Computed values

Task: estimate the r²SCAN result for cubic Tb4WGa12 [Im-3m, cubic].
Answer: ΔE_f -0.53 eV per atom

Q: What does r2SCAN+rVV10 give for Ba13B66 [P4/mmm]?
A: The ΔE_f is -0.49 eV per atom.

Task: estimate the r2SCANh result for Ca7Ta16PoO48 [Pm].
Answer: ΔE_f -3.19 eV per atom

Task: estimate the r²SCAN result for ZrTe2O8 [C2/c].
Answer: ΔE_f -1.69 eV per atom

Q: What does r²SCAN give for tetragonal AgCuBeGeS4 [I-4, tetragonal]?
A: The ΔE_f is -0.56 eV per atom.

Task: estimate the r²SCAN result for monoclinic BiZr31O64 [Cm, monoclinic].
Answer: ΔE_f -3.63 eV per atom

Q: What does HSE give for triclinic Cu7Mo3O15(ClO4)(OH) [P1, triclinic]?
A: The ΔE_f is -1.04 eV per atom.

Q: What does HSEsol give for monoclinic NH4Cu2Mg2Br7 [Pc, monoclinic]?
A: The ΔE_f is -0.95 eV per atom.

Q: What does r²SCAN give for cubic Zr3Pt3Sb4 [I-43d, cubic]?
A: The ΔE_f is -0.91 eV per atom.

Task: estimate the r²SCAN result for trigonal Li6Zn3N4 [P-3m1, trigonal].
Answer: ΔE_f -0.41 eV per atom

Q: What does r²SCAN give for Sr2AuReO6 [P21/c]?
A: The ΔE_f is -2.14 eV per atom.

Task: estimate the r²SCAN result for monoclinic Ca2Al2SiO7 [P21, monoclinic].
Answer: ΔE_f -3.32 eV per atom
As measured, Ca2Al2SiO7 (gehlenite, P-421m) has a formation enthalpy of -4007.6 kJ/mol (single crystal, Al/Si disordered).